First-principles data

Compound	Space group	Theory	Result
rhombohedral magnesium cyanamide (MgCN₂)	R-3m, rhombohedral	an optimally tuned hybrid (PBE-based)	calculated band gap indirectness (E_dir − Eg) from the optimally tuned hybrid 0.74 eV; SR exact-exchange weight from optimal tuning 36.4 %; Wannier function spread (tuning orbital) 3.23 Å²
orthorhombic barium yttrium gallium telluride Ba₂YGaTe₅	Cmc2₁, orthorhombic	an optimally tuned hybrid (PBE-based, with a spin-orbit correction)	calculated band gap indirectness (E_dir − Eg) from the optimally tuned hybrid 0.00 eV
monoclinic Cu2 Ga2 S1 Se3	C2, monoclinic	an optimally tuned hybrid (PBE-based, with a spin-orbit correction)	calculated band gap indirectness (E_dir − Eg) from the optimally tuned hybrid 0.00 eV
orthorhombic Ba1 Be2 O7 Si2	Pmn2₁, orthorhombic	an optimally tuned hybrid (PBE-based, with a spin-orbit correction)	calculated band gap indirectness (E_dir − Eg) from the optimally tuned hybrid 0.35 eV
monoclinic Ag1 As1 O3	C2/c, monoclinic	an optimally tuned hybrid (PBE-based, with a spin-orbit correction)	calculated band gap indirectness (E_dir − Eg) from the optimally tuned hybrid 0.23 eV
CdAl4O7	C2/c	an optimally tuned hybrid (PBE-based, with a spin-orbit correction)	calculated band gap indirectness (E_dir − Eg) from the optimally tuned hybrid 0.00 eV
tetragonal Ag1 Cu1 Ge1 Te4 Zn1	I-4, tetragonal	an optimally tuned hybrid (PBE-based, with a spin-orbit correction)	calculated band gap indirectness (E_dir − Eg) from the optimally tuned hybrid 0.00 eV
cubic ordered In₀.₇₅Al₀.₂₅P	P-43m, cubic	an optimally tuned hybrid (PBE-based, with a spin-orbit correction)	calculated band gap indirectness (E_dir − Eg) from the optimally tuned hybrid 0.00 eV
hexagonal C6 N6 O3	P6₃/m, hexagonal	an optimally tuned hybrid (PBE-based)	calculated band gap indirectness (E_dir − Eg) from the optimally tuned hybrid 0.01 eV; SR exact-exchange weight from optimal tuning 34.4 %; Wannier function spread (tuning orbital) 4.09 Å²
tetragonal silver indium aluminum selenide Ag₂InAlSe₄	I-4, tetragonal	an optimally tuned hybrid (PBE-based, with a spin-orbit correction)	calculated band gap indirectness (E_dir − Eg) from the optimally tuned hybrid 0.00 eV
rhombohedral magnesium molybdenum oxide Mg₃MoO₆	R-3, rhombohedral	an optimally tuned hybrid (PBE-based, with a spin-orbit correction)	calculated band gap indirectness (E_dir − Eg) from the optimally tuned hybrid 0.12 eV
tetragonal hafnium silicate (HfSiO₄)	I4₁/amd, tetragonal	an optimally tuned hybrid (PBE-based, with a spin-orbit correction)	calculated band gap indirectness (E_dir − Eg) from the optimally tuned hybrid 0.40 eV
monoclinic Al1 Cu1 S1 Se1	Cc, monoclinic	an optimally tuned hybrid (PBE-based, with a spin-orbit correction)	calculated band gap indirectness (E_dir − Eg) from the optimally tuned hybrid 0.00 eV
alpha-bismuth tetratitanate	-	an optimally tuned hybrid (PBE-based, with a spin-orbit correction)	calculated band gap indirectness (E_dir − Eg) from the optimally tuned hybrid 0.32 eV
trigonal Lu1 O6 Sb1 Sn1	P312, trigonal	an optimally tuned hybrid (PBE-based, with a spin-orbit correction)	calculated band gap indirectness (E_dir − Eg) from the optimally tuned hybrid 0.06 eV
CaWO4	I41/a	an optimally tuned hybrid (PBE-based, with a spin-orbit correction)	calculated band gap indirectness (E_dir − Eg) from the optimally tuned hybrid 0.00 eV
tetragonal silver zinc tin sulfide (Ag₂ZnSnS₄)	I-4, tetragonal	an optimally tuned hybrid (PBE-based, with a spin-orbit correction)	calculated band gap indirectness (E_dir − Eg) from the optimally tuned hybrid 0.00 eV
chalcopyrite AGSe	-	an optimally tuned hybrid (PBE-based, with a spin-orbit correction)	calculated band gap indirectness (E_dir − Eg) from the optimally tuned hybrid 0.00 eV
monoclinic Cu2 Mg1 S3 Se1 Si1	Cm, monoclinic	an optimally tuned hybrid (PBE-based, with a spin-orbit correction)	calculated band gap indirectness (E_dir − Eg) from the optimally tuned hybrid 0.00 eV
α-gallium telluride	-	an optimally tuned hybrid (PBE-based, with a spin-orbit correction)	calculated band gap indirectness (E_dir − Eg) from the optimally tuned hybrid 0.01 eV
MgSc2S4	Fd-3m	an optimally tuned hybrid (PBE-based)	calculated band gap indirectness (E_dir − Eg) from the optimally tuned hybrid 0.00 eV; SR exact-exchange weight from optimal tuning 33.0 %; Wannier function spread (tuning orbital) 2.14 Å²
BaCa2O3	P-3m1	an optimally tuned hybrid (PBE-based, with a spin-orbit correction)	calculated band gap indirectness (E_dir − Eg) from the optimally tuned hybrid 0.21 eV
tetragonal Ge1 In2 N4 Zn1	I-42m, tetragonal	an optimally tuned hybrid (PBE-based, with a spin-orbit correction)	calculated band gap indirectness (E_dir − Eg) from the optimally tuned hybrid 0.00 eV
rhombohedral tricalcium uranate (Ca₃UO₆)	R-3, rhombohedral	an optimally tuned hybrid (PBE-based, with a spin-orbit correction)	calculated band gap indirectness (E_dir − Eg) from the optimally tuned hybrid 0.00 eV
La2GaN3	C2/c	an optimally tuned hybrid (PBE-based, with a spin-orbit correction)	calculated band gap indirectness (E_dir − Eg) from the optimally tuned hybrid 0.13 eV
triclinic sodium tungsten oxide Na₄WO₅	P-1, triclinic	an optimally tuned hybrid (PBE-based, with a spin-orbit correction)	calculated band gap indirectness (E_dir − Eg) from the optimally tuned hybrid 0.02 eV
Ga2SiS	I-42d	an optimally tuned hybrid (PBE-based, with a spin-orbit correction)	calculated band gap indirectness (E_dir − Eg) from the optimally tuned hybrid 0.17 eV
cubic PbHfO3	Pm-3m	an optimally tuned hybrid (PBE-based, with a spin-orbit correction)	calculated band gap indirectness (E_dir − Eg) from the optimally tuned hybrid 0.00 eV
orthorhombic titanium tin oxide Ti₂Sn₃O₁₀	Cmm2, orthorhombic	an optimally tuned hybrid (PBE-based, with a spin-orbit correction)	calculated band gap indirectness (E_dir − Eg) from the optimally tuned hybrid 0.00 eV
chalcopyrite zinc germanium phosphide	I-42d, tetragonal	an optimally tuned hybrid (PBE-based, with a spin-orbit correction)	calculated band gap indirectness (E_dir − Eg) from the optimally tuned hybrid 0.16 eV
monoclinic vanadyl arsenate (VO(AsO₄))	P2₁/c, monoclinic	an optimally tuned hybrid (PBE-based, with a spin-orbit correction)	calculated band gap indirectness (E_dir − Eg) from the optimally tuned hybrid 0.01 eV
triclinic copper zinc indium sulfide CuZn₃InS₅	P1, triclinic	an optimally tuned hybrid (PBE-based, with a spin-orbit correction)	calculated band gap indirectness (E_dir − Eg) from the optimally tuned hybrid 0.00 eV